{"formula": "β-silicon nitride", "sg": "P6_3/m, hexagonal", "case": "Cd-for-Si substitution, charge -1, spin 1/2, about Cs symmetry, nucleus: Si with 4 N at 1.72 to 1.73 Å, 1.73 Å from the atom with the most spin, the higher in isotropic coupling's size of 2 such", "xc": "HSE06", "remark": "the isotropic part lacks core polarization", "isotropic ²⁹Si hyperfine coupling a [MHz]": 29.5, "axial ²⁹Si hyperfine coupling b (A∥ = a + 2b) [MHz]": 0.18}
{"formula": "4H-silicon carbide", "case": "C on the Si site complexed with a Mg-for-Si substitution, 4H polytype, charge +1, spin 3/2, on the hexagonal site of Si and the quasi-cubic site of Si, about Cs symmetry, nucleus: Si with 4 C at 1.87 to 1.88 Å, 1.87 Å from the atom with the most spin", "xc": "PBEsol on HSE06 geometries", "remark": "the isotropic part lacks core polarization", "isotropic ²⁹Si hyperfine coupling a [MHz]": 7.80, "axial ²⁹Si hyperfine coupling b (A∥ = a + 2b) [MHz]": 0.09}